According to r2SCAN+rVV10, an F atom (bonded to C; 1.7 Å above the adsorbate-free surface's top heavy atom; one of 3 alike) of intact adsorbed hexafluoroacetylacetone (enol) on (0001)-oriented β-Si3N4 with surface concentrations of 6.0 × 10¹⁴ NH2/cm² and 6.0 × 10¹⁴ NH/cm² (0.67 nm⁻² coverage) (remark: at best metastable, as a reacted form is lower) has a r(F-C) of 1.35 Å. At the r2SCAN+rVV10 level, an F atom (bonded to C; one of 3 alike) of intact adsorbed CF3COOH on clean NiSi(010) surface (indexed in Pnma with b as the shortest axis) (0.89 nm⁻² coverage) (remark: the thin slab distorts; the surface is metastable, as it has a lower form; at best metastable, as a reacted form is lower) shows a r(F-C) of 1.34 Å and a vertical offset Δz from the highest non-H atom of the pre-adsorption surface of 3.1 Å.